Calculated properties

At the ωB97X-D3(BJ) level, the gas-phase reaction MoO2Br2 + Si(CH3)(OSiH3)3 → MoO(OSi(OSiH3)3)(CH3)Br2 (second reactant: a molecular model of a methyl; surface modeled: a low-k organosilicate) shows a Hirshfeld charge of Mo in the first reactant of 0.83 e, a length of the reacting Si–C bond in the second reactant of 1.84 Å, a Mayer bond order in reactant 2 of the Si–C bond involved in the reaction of 1.22 and a Hirshfeld charge q(Si) at the reaction centre of the second reactant of 0.57 e.
According to ωB97X-D3(BJ), vapor-phase H2 addition to MoO2Br2 producing Mo(OH)2Br2 has a Hirshfeld charge of Mo in the first reactant of 0.83 e, a r_H–H (reacting bond, reactant 2) of 0.76 Å and a Mayer bond order (MBO) of the second reactant's reacting H–H bond of 1.00.
At the ωB97X-D3(BJ) level, the gas-phase oxidative addition Mo(CH2CHCH2)Cp(CO) + NH3 → MoH(CH2CHCH2)(NH2)Cp(CO) shows a Hirshfeld charge of Mo in the first reactant of 0.43 e, a length of the reacting N–H bond in the second reactant of 1.01 Å, a Mayer bond order in reactant 2 of the N–H bond involved in the reaction of 1.00 and a Hirshfeld charge of the nitrogen atom in the second reactant of -0.33 e.
According to ωB97X-D3(BJ), the gas-phase reaction MoOF4 + Si(NH2)4 → Mo(NHSi(NH2)3)(OH)F4 (second reactant: a molecular model of an amino group; surface modeled: silicon nitride) has a Hirshfeld charge of Mo in the first reactant of 1.13 e, a length of the reacting H–N bond in the second reactant of 1.01 Å and a Mayer bond order in reactant 2 of the H–N bond involved in the reaction of 0.95.